According to r2SCAN+rVV10, a shorted capacitor of wurtzite AlN (0001) between RuO2-ended SrRuO3(001) electrodes (8 cation planes thick, cubic perovskite SrRuO3 strained to fit the film, single domain, at the interface that the polarization points away from) (remark: not checked against measurements; an electrode reconstructed; an interface reacted) has an areal density of N-N bonds of 1.3 per nm², a shortest length of N-N bonds of 1.39 Å and a mean length of N-N bonds of 1.39 Å.